First-principles data

harmonic transition-state theory on RPBE//rev-vdW-DF2 gives the reaction Ti(N(CH3)2)2Cl2* → Ti(N(CH3)2)Cl2* + N(CH3)2* on Al-terminated γ-TiAl(110) precovered with 17.5 Al per nm² (1.37 nm² surface supercell) (remark: may be too fast, as any rise to the separated fragments isn't counted) a log10 of the reaction probability per collision from the gas (300 °C) of -14.5.
RPBE//rev-vdW-DF2 gives the elementary step CHCHCCHCHCHCC* + * → CHCCHCHCHCC* + CH* on Rh(100) an activation barrier from the adsorbed reactant of 1.23 eV.
RPBE gives diffusion of the interstitial C along the coincidence interface of C54 TiSi2(001) with Ta-terminated WC-type TaN(0001) (supercell of 7:19 surface unit cells, 4.2° in-plane rotation, -1.2% and -1.8% strain applied to TaN, indexed with a < b < c) (remark: the same calculation in r2SCAN missed its lab check; an idealized interface; not relaxed in its magnetic state) a segregation energy from the same defect in bulk TiSi2 (negative if bound) of -2.14 eV.
r2SCAN meta-GGA gives the Al–S complex (Al_Si–S_O) in quartz (silica) (#154) (charge +3, C1 symmetry, local vibrational mode: the only one, mainly a stretch of O-S, in a phonon gap) (remark: its lab check passed, but had no case like this; the structure may be metastable in r2SCAN) a harmonic wavenumber of 920 cm-1, a harmonic wavenumber (³⁴S in place of ³²S at the defect's S) of 913 cm-1 and a harmonic wavenumber (¹⁸O in place of ¹⁶O at an O 1.57 Å from the defect's S) of 887 cm-1.
HSE06 hybrid DFT predicts that an Ag interstitial (Agᵢ) in CdMg₃Te₄ (#215) (ordered alloy) (remark: a lower state may be missing; this method missed its lab check) has a highest stable charge of 1 e.
DD-RSH-CAM gives Li substituting for Mg (Li_Mg) in ZnMgO₂ (#26) (ordered alloy) (remark: this method missed its lab check on levels) an emission width at 300 K (electron capture at charge 0) of 0.71 eV.
r²SCAN on HSE06 geometries predicts that the Al–Be complex (Al_C–Be_C) in carbon (C) (#227) (charge +1, spin 1, about C3v symmetry, nucleus: Be with 6 C at 1.66 to 1.85 Å and 1 Al at 1.94 Å, part of the defect, 3.46 Å from the atom with the most spin) has an isotropic ⁹Be hyperfine coupling a of 0.81 MHz, an axial ⁹Be hyperfine coupling b (A∥ = a + 2b) of 0.08 MHz, a quadrupole coupling eQVzz/h of ⁹Be of 1.10 MHz and a net spin on the atom (in its Voronoi cell) of 0.017 electrons.
rev-vdW-DF2 predicts that an ordered monolayer of the sulfonic acid C10H5F17O3S (R-SO3H → RSO3* + H*, R = 1H,1H,2H,2H-perfluorodecyl, H* on a surface anion) on bare rutile TiO2(110) (3.49 molecules per nm², 2 per cell) (remark: this kind of calculation missed its lab check; sensitive to the slab's thickness) has a monolayer thickness (from the uncoated surface's top atom to the molecules', not counting H) of 14.9 Å.
rev-vdW-DF2 predicts that the reaction CH2CH* → C2H2* + H* on Si/Ti-terminated C54-TiSi2(131) (axes a < b < c) has a C-H distance in the transition state (breaking bond) of 1.49 Å, a magnitude of the transition state's imaginary frequency (rigid slab) of 934 cm-1, a net Bader charge on the adsorbate in the transition state of -1.88 e and a zero-point correction to the forward barrier of -0.13 eV.
r²SCAN+rVV10 predicts that P21/c ZrO₂ with 3.12% of the cations replaced by Ge and 3.12% by Sn (stress-free, Zr₃₀GeSnO₆₄ SQS supercell, one configuration) has a mean Bader charge of Ge of 2.51 e, a mean Bader charge of Zr of 2.68 e, a mean Bader charge of Sn of 2.60 e and a mean Bader charge of O of -1.34 e.
CCSD(T)//ωB97X-D3(BJ) gives the gas-phase protolysis MgCp2 + HCl → MgCpCl + CpH a reaction enthalpy at 298 K of -30.6 kJ/mol.
rev-vdW-DF2//r²SCAN+rVV10 predicts that the ligand transfer Cl* + Sn(acac)2 → acac* + SnCl(acac), which hands acac to a top La atom (originally bonded to 8 Cl) on LaCl3(10-10) (1.96 nm² cell) (remark: r2SCAN+rVV10 missed its lab check on barriers) has an activation barrier (from an intermediate) of 0.26 eV, a transition-state energy (relative to the separated reactants) of -1.02 eV and a reverse barrier (from the adsorbed products) of 0.48 eV.
r2SCAN meta-GGA predicts that interstitial He (Heᵢ) diffusion in ruthenium dioxide (RuO₂) (#136) (at the highest-energy saddle point for 3D diffusion, He coordinated by 4 O and 3 Ru) (remark: run without spin, though r2SCAN would give the crystal moments) has a Bader charge of He of -0.05 e and a Bader volume of He of 3.4 Å³.
PBE0-D3(BJ)/SMD//B3LYP-D4 predicts that the step Si(OH)₃(N(CH₃)(SiH₃)) + H₂O → SiH₃(NHCH₃) + Si(OH)₄ in aqueous medium (un-ionized molecules at 1 M in pure water, without explicit solvation) (remark: checked against only a few measurements) has a Gibbs energy of reaction at 25 °C of -43.2 kJ/mol.
HSE06-D3(BJ)//r²SCAN+rVV10 gives the etch step (*NH)2(*O)Si(OH) + HCl(g) → (*NH)2SiCl(OH) + *OH (HCl breaking the Si-O back bond) on amorphous Si₂N₂O with 1.7 × 10¹⁴ NH₂/cm², 3.4 × 10¹⁴ OH/cm² and 3.4 × 10¹⁴ NH/cm² (at the Si atom initially bonded to two O (1.62, 1.66 Å) and two N (1.70, 1.73 Å), 1.66 Å bond cleaved, 1.18 nm² surface cell) (remark: not checked against measurements; its edge-sharing tetrahedra may be unusually reactive; one patch of a glass that a learned potential made; one site of one small amorphous model; the surface is metastable, as it has a lower form) a reaction energy (from the separated reactants to the product) of -0.01 eV.
r²SCAN on HSE06 geometries predicts that the Zn–vacancy complex (Zn_Ga–V_N) in wurtzite gallium nitride (charge +1, spin 1/2, about Cs symmetry, nucleus: Ga with 4 N at 1.93 to 2.00 Å, 5.28 Å from the atom with the most spin, mean of 2 alike) (remark: this charge is never the stable one) has a quadrupole coupling eQVzz/h of ⁶⁹Ga of 15.6 MHz and a net spin on the atom (in its Voronoi cell) of 0.004 electrons.
r²SCAN+rVV10 gives a free-standing (100) film of 8 cation layers cut from tetragonal (P42/nmc) Hf0.5Zr0.5O2 (indexed on a 3.6 × 3.6 × 5.2 Å cell, Hf and Zr in alternate planes, with 1 × (3 O replaced by 2 N) on each face per 37 Å² cell) (remark: not checked against measurements; it may have no barrier to the lower form; only metastable) an effective coordination number in cation layer 7 (counted from the face with the higher vacuum level) of 6.7 and an effective coordination number in cation layer 8 (counted from the face with the higher vacuum level) of 4.8.
RPBE//rev-vdW-DF2 gives MoCp(CO)2(NO) adsorbed on Mo(321) precovered with 10.8 H per nm² (1.67 nm² surface supercell) (remark: the same calculation in rev-vdW-DF2 missed its lab check on clean surfaces; an adsorbed state may be short-lived; it may split as it lands) a change in adsorption energy from the clean surface (positive if weaker) of 1.87 eV.
ωB97M-V/SMD//B3LYP-D4 gives the aqueous reaction Si(OH)₂F-NHSiH₃ + HF + H₃PO₄ (Si–N cleavage, silicon nitride cluster model) (1 M pre-complexed etchant, +3 explicit H2O, associative route) (remark: this method missed its lab check; ωB97M-V's Si-N barriers are far below those from measured etch rates) a gas-phase electronic part of the Gibbs energy barrier at 25 °C of -73.7 kJ/mol, a continuum solvation part of the Gibbs energy barrier at 25 °C of 40.8 kJ/mol, a zero-point part of the Gibbs energy barrier at 25 °C of 21.2 kJ/mol, a thermal enthalpy part of the Gibbs energy barrier at 25 °C of -6.3 kJ/mol and an entropic (-TΔS) part of the Gibbs energy barrier at 25 °C of 68.6 kJ/mol.
PBEsol ΔSCF on r²SCAN geometries gives the Al–F complex (Al_Si–F_O) in zircon-type hafnium silicate (charge 0, atom: Hf with 7 O at 2.05 to 2.28 Å and 1 F at 2.18 Å, 2.2 Å from the defect) (remark: such values missed their lab check, which had only other elements; the frozen core may make Hf's shifts 10 to 20% too large) a core-level Hf 4f binding-energy shift (relative to the perfect crystal) of 0.27 eV.
r²SCAN+rVV10 gives the etch step *AlCl2 + HCl(g) → *AlCl2-Cl + H (on 1 O) (HCl splitting its H-Cl bond; once the site has reacted with 2 HCl) on pristine amorphous Al₂O₃ (at a site with one Al that starts bonded to O at 1.84, O at 1.87, O at 1.90, Cl at 2.12 and Cl at 2.39 Å, 1.11 nm² cell) (remark: one patch of a glass that a learned potential made) a Al-Cl distance at the transition state (a bond that the reaction forms) of 3.05 Å and a Cl-H distance at the transition state (a bond that the reaction breaks) of 1.37 Å.
r2SCAN meta-GGA predicts that Cr substituting for Zn (Cr_Zn) in zinc-blende ZnSe (#216) (spin state with total moment 3 μB for defect charge +1 and 4 μB for defect charge 0) (remark: such energies were too low in their lab check) has a vertical emission energy if radiative (electron capture at charge +1) of 1.09 eV, a vertical photoionization energy (electron release from charge 0) of 1.64 eV, a vertical emission energy if radiative (hole capture at charge 0) of 0.24 eV and a vertical photoionization energy (hole release from charge +1) of 0.79 eV.
r2SCAN meta-GGA predicts that vacancy-mediated La diffusion in ruthenium aluminide (RuAl) (#221) (from substitutional La on the Ru sublattice plus an Ru vacancy, the most stable pair having La on an Al site) (remark: not checked against measurements; an upper bound; activation energies built on it missed their lab check) has a migration barrier (in all three dimensions) of 2.86 eV and a top of the highest hop in which the guest moves (above the lowest guest-vacancy pair) of 1.77 eV.
RPBE on r²SCAN geometries predicts that the recoil ejection of F from the surface of F-modified Al(100) (6.3 F nm⁻² added to the bare surface) (F knocked outward at 0° to the surface normal, no atom higher, 1 F-Al bond to the substrate, 1.27 nm² supercell at 0 K) (remark: the same calculation in r2SCAN missed its lab check on differences between elements' cohesive energies) has a frozen-atom removal energy (to take neutral F far away with every atom frozen) of 6.86 eV.